Compound	Symmetry	Case	Theory	Remark	Result
the gas-phase reaction RhF4 → RhF3 + F	-	-	r²SCAN+rVV10//PBE0-D3(BJ)	not checked against measurements	Δ_rH(298 K) 333.5 kJ/mol
amorphous Ga-Zn oxide (Ga:Zn = 5:1)	-	Ga atom (neighbours O at 1.83, 1.84, 1.85 and 1.86 Å; nearest metal Ga at 3.05 Å; 2.5 Å from the defect) at interstitial H (charge +1; as a hydroxyl; nearest metals Ga at 2.3 Å, Ga at 2.4 Å, Ga at 2.5 Å, Ga at 2.5 Å and Ga at 3.1 Å)	HSE06 on r²SCAN geometries	such values missed their lab check; a learned potential made the glass	⁷¹Ga quadrupolar coupling constant C_Q 20.9 MHz; electric-field-gradient (EFG) asymmetry η 0.33
intermediate in the aqueous cleavage of the Si-N bond of Si(NH2)-NH at a corner of the cage Si4(NH)6, whose other corners bear H (a cluster model of silicon nitride) by OH⁻	-	3 further explicit waters, etchant at 1 mol/L, associative path; at this point: adduct	ωB97M-V/SMD//B3LYP-D4	-	WBI of the Si–N bond to the leaving group 0.68; IAO atomic charge at the Si centre 1.67 e; IAO charge on the leaving N -1.18 e; Wiberg bond order of the new Si–O bond 0.50
aqueous oxidation of the Ge-Ge bond of GeH2(GeH3)-GeH3 (a cluster model of germanium) by H2O2 with NH3	-	3 extra waters included explicitly, relative to the preassociated etchant at 1 M, single-step oxidation path	r²SCAN-D4/SMD//B3LYP-D4	this method missed its lab check	complexation free energy at 25 °C (reactant complex minus separated reactants) 24.4 kJ/mol; Gibbs energy of the transition state relative to the separated reactants (2 Ge-O bonds form, Ge-Ge breaks and O-O breaks, 25 °C) 103.5 kJ/mol; Gibbs free energy of the product complex relative to the separated reactants at 25 °C -309.1 kJ/mol
Bi3Ba2	Immm	r2SCAN-relaxed structure, a < b < c	hybrid DFT (HSE06)	without dispersion, so weakly bound layers or chains may lie too far apart	ballistic conductance per unit area across the (001) plane 0.0573 ×10¹⁵ S/m²; ballistic conductance per unit area across the (100) plane 0.218 ×10¹⁵ S/m²; ballistic conductance per unit area across the (010) plane 0.437 ×10¹⁵ S/m²; ballistic conductance per unit area across the (110) plane 0.306 ×10¹⁵ S/m²; ballistic conductance per unit area across the (101) plane 0.200 ×10¹⁵ S/m²; ballistic conductance per unit area across the (011) plane 0.350 ×10¹⁵ S/m²
Sn_Ga with added H near the a-HfO2/a-InGa3Zn2O8 interface	-	d_int = 1.4 Å (in a-InGa3Zn2O8, from interface #1)	DFT (r2SCAN)	one site in one model; includes a wider rearrangement of the stack; the passivant doesn't stay bonded at the defect; not checked against measurements	E_b(H) referenced to H interstitial 4.9 Å inside a-InGa3Zn2O8, bound > 0, E_F = E_V of a-InGa3Zn2O8 0.76 eV; H binding energy relative to interstitial H 4.9 Å into a-InGa3Zn2O8, positive if bound, E_F at the CBM of a-InGa3Zn2O8 0.76 eV
reaction Mo((CH3)3CN)2Cl2(g) + 4 (CH3)3CNH2(g) → Mo(s) + 6 HCN(g) + 18 CH3(g) + 2 HCl(g)	-	-	CCSD(T) with measured sublimation enthalpies	-	Δ_rH(298 K) 41.93 eV
interstitial molecular O2 in amorphous indium zinc oxide (In:Zn = 2:1)	-	site by a void, relaxed structure for q = 0: triplet O2, zero metal coordination on each O	DFT (r2SCAN)	a learned potential made the glass; not checked against measurements, and a related check on crystals missed; one site in one model	(-/0) CTL below the CBM 0.46 eV
PdNiGe	P4/nmm	geometry optimized at the r²SCAN level	r²SCAN+SOC	-	ballistic conductance per unit area across the (001) plane 0.250 ×10¹⁵ S/m²; ballistic conductance per unit area across the (100) plane 0.291 ×10¹⁵ S/m²; ballistic conductance per unit area across the (110) plane 0.284 ×10¹⁵ S/m²; ballistic conductance per unit area across the (101) plane 0.284 ×10¹⁵ S/m²; ballistic conductance per unit area across the (111) plane 0.274 ×10¹⁵ S/m²
wurtzite GaN with Sc on 25% of the cation sites	-	(0001) film at -2% biaxial strain, one quasi-random Ga36Sc12N48 cell	DFT (PBEsol)	not checked against measurements	k_t² 2.5 %
gas-phase electron-impact dissociative ionization e + SnFBr → SnBr⁺ + F + 2e	-	-	B2GP-PLYP-D3(BJ)//ωB97X-D3(BJ)	not checked against measurements	thermodynamic energy threshold E_thr at 0 K 12.06 eV
wurtzite Al0.67Sc0.33N with Ti on 8.33% of the cation sites and C on 8.33% of the anion sites	-	stress-free, one quasi-random Al28Sc16Ti4C4N44 cell	r²SCAN+rVV10	-	mean Al charge state from Bader partitioning, positive for electron loss 2.49 e; mean Sc charge state from Bader partitioning, positive for electron loss 1.88 e; mean Ti charge state from Bader partitioning, positive for electron loss 1.91 e; mean N charge state from Bader partitioning, positive for electron loss -2.23 e; mean C charge state from Bader partitioning, positive for electron loss -2.28 e
amorphous In-Ga-O with In:Ga = 1:2	-	24 In atoms, defect-free, melt-quenched sample 2	LAK on r²SCAN geometries	such values missed their lab check, which had only other elements; a learned potential made the glass	all-site mean magnitude of C_Q (e²qQ/h) for ¹¹⁵In 212 MHz; site-averaged magnitude of the ¹¹⁵In NMR quadrupolar coupling C_Q (14 sites with 5 O in the first coordination shell) 232 MHz; site-averaged magnitude of the ¹¹⁵In NMR quadrupolar coupling C_Q (10 sites with 6 O in the first coordination shell) 185 MHz
amorphous In-Ga-Zn oxide (In:Ga:Zn = 1:3:6)	-	O atom (bonded to 1 Ga and 2 Zn; to 1 Ga and 3 Zn without the defect; 2.84 Å from the defect) at an O vacancy (charge +2; the missing O was bonded to 2 Ga and 2 Zn; nearest metals Zn at 2.4 Å, Ga at 2.4 Å, Zn at 2.5 Å, Ga at 3.0 Å and Zn at 3.1 Å)	HSE06 on r²SCAN geometries	such values missed their lab check; a learned potential made the glass	¹⁷O quadrupole coupling constant (C_Q) 6.48 MHz
amorphous SiO2 with 4.1 OH per nm²	-	band of the rock of CH3 bonded to Si (mixed with the antisymmetric Si-C stretch of CH3 bonded to Si; the 3rd highest in wavenumber of 3 such; one mode per cell) at the reacting site before the step O-H* + O-SiMe2(NMe2)* → (O)2SiMe2* + HNMe2 (earlier: SiMe2(NMe2)2 binds at O-H and loses NMe2 as HNMe2), 1.5 nm² cell	DFT (PBEsol)	such values missed their lab check in r2SCAN+rVV10; one small patch, and a learned potential made the glass	harm. freq. 665 cm-1
gas-phase reaction BH3(OMe2) → BH3 + Me2O	-	-	a collision-limit estimate on PBE0-D3(BJ)	not checked against measurements	common logarithm of an upper bound on the high-pressure-limit rate constant in s⁻¹ at 200 °C 8.2; common logarithm of an upper bound on the high-pressure-limit rate constant in s⁻¹ at 300 °C 9.8; common logarithm of an upper bound on the high-pressure-limit rate constant in s⁻¹ at 400 °C 10.9
gaseous Ru(allyl)2(CO)	-	name: bis(allyl)(carbonyl)ruthenium	binary-encounter-Bethe (BEB) theory on Hartree-Fock orbitals with an ωB97M-V threshold	not checked against measurements; Hartree-Fock's electronic state may differ from DFT's	50 eV total electron ionisation (EI) cross-section 20.6 Å²; 70 eV total electron ionisation (EI) cross-section 22.0 Å²; 100 eV total electron ionisation (EI) cross-section 21.7 Å²; 200 eV total electron ionisation (EI) cross-section 17.6 Å²; 500 eV total electron ionisation (EI) cross-section 10.5 Å²; 1000 eV total electron ionisation (EI) cross-section 6.39 Å²
otherwise hydrogen-terminated Si(001) 2x1 surface	-	reaction SiH2CH3* + H* → SiH2* + CH4(g) (elimination from an adsorbed fragment; the group's CH3 leaves with the other site's H) at neighbouring atoms of two dimers in one row (Si-SiH2CH3 and Si-H), 2.36 nm² surface cell	r²SCAN+rVV10	-	d(C–H) at the TS (bond formed) 1.19 Å; transition-state interatomic distance of the Si–C bond broken in the reaction 2.16 Å; transition-state interatomic distance of the Si–H bond broken in the reaction 2.30 Å; lower bound on the imaginary vibrational wavenumber of the transition state 194 cm-1
hydroxylated rutile SnO2(110), with 4.7 terminal OH and 4.7 bridging OH per nm²	-	surface O atom (bonded to H and Sn; accepting an H bond from O; level with the surface's top heavy atom; one of 6 alike)	PBEsol ΔSCF on r²SCAN+rVV10 geometries	its lab check passed, but had no case like this	O 1s binding energy (referenced to the vacuum level, calibrated to one measured line) 536.59 eV; ΔBE(O 1s) vs. the substrate peak 0.65 eV
substitutional F at the O site in a-InGaZnO with In:Ga:Zn = 2:1:3	-	O site whose first shell was In (2.10, 2.10, 2.26 Å) and Zn (2.17 Å), electron chemical potential at the CBM, atomic chemical potentials set by ½F2 and ½O2	hybrid DFT (HSE06)	a learned potential made the glass; not checked against measurements; one site in one model; in a larger cell the conduction band may take its electrons	E_form, charge state -1 1.24 eV
Al(N(CH3)2)2Cp adsorbed on Al-terminated γ-TiAl(110)	-	-	rev-vdW-DF2	-	minimum Al(ads)-Al(surf) bond distance 2.71 Å; closest Al(ads)–Ti(surf) contact 2.90 Å; closest N(ads)–Al(surf) contact 2.03 Å; maximum Al-N bond length within the adsorbate 2.02 Å; maximum C-N bond length within the adsorbate 1.48 Å; length of the longest C-C bond within the adsorbed species 1.46 Å
low-density a-InGaZnO4 (ρ = 4.75 g/cm³)	-	Zn atom (bonded to 4 O; to 5 O without the defect; 2.75 Å from the defect) at an O vacancy holding one H (charge +1; as H on metal; the missing O was bonded to 2 In, 1 Ga and 1 Zn; nearest metals Ga at 2.0 Å, In at 2.0 Å, In at 2.5 Å, Zn at 2.8 Å and Zn at 3.5 Å)	DFT (r2SCAN)	not checked against measurements; a learned potential made the glass; without the cell's charged background, about 0.2 eV higher per unit of positive charge; with the core hole its sign may differ	initial-state Zn 1s core-level binding energy shift relative to the Zn average in the defect-free film 0.88 eV; Zn 1s binding energy shift in the initial-state approximation, relative to the same atom without the defect 0.63 eV
wurtzite ZnO with 25% Li and 25% B on the cation sublattice	-	stress-free, Zn24Li12B12O48 SQS supercell, one configuration	DFT-LDA	the same calculation in HSE06 missed its lab check	calculated VBM–CBM gap (counting any defect levels) 2.01 eV
ligand exchange reaction [Cu(H2O)6]²⁺ + CH4N2O → [Cu(CH4N2O)(H2O)5]²⁺ + H2O in water	-	ligand, in any protonation state: urea	ωB97M-V/SMD//B3LYP-D4 with 12 explicit outer waters	this method missed its lab check; the method's mean absolute error on like measurements is 1.8 log units	log10 of the stability constant at 25 °C 0.8; standard molar Gibbs energy of reaction at 25 °C -4.3 kJ/mol